First-principles data

Pb3SI3Br (P21/m) by hybrid DFT (HSE06) => computed least direct gap 2.73 eV, computed band gap with spin-orbit coupling 2.15 eV, computed least direct gap with spin-orbit coupling 2.23 eV
Ga10La2Pt (I4/mmm, no. 139) by DFT (r2SCAN) => states at the Fermi level per eV per atom of its element (La 5d) 0.24, states at the Fermi level per eV per atom of its element (La 4f) 0.10, states at the Fermi level per eV per atom of its element (Pt 5d) 0.073, states at the Fermi level per eV per atom of its element (Ga 4s) 0.052, states at the Fermi level per eV per atom of its element (Ga 4p) 0.14
GeHf3Sb2Zr3 (P-62m, no. 189) by DFT (r2SCAN) => quadrupole coupling size (Zr) 3.87 MHz, highest NQR line (Zr) 1.16 MHz, field gradient Vzz (Ge) -8.49 ×10²¹ V/m², field gradient's asymmetry (Ge) 0.00, quadrupole coupling size (Ge) 40.3 MHz, highest NQR line (Ge) 6.71 MHz
AuBaBi (I41md, no. 109) by r2SCAN+rVV10 => plasmonic quality −ε1/ε2 at 633 nm 0.13, sunlight absorbed by an opaque piece 54 %, daylight through a 10 nm film 36 %, width of hyperbolic range 0.00 eV, mean interband ε2 from 800 to 2500 nm 13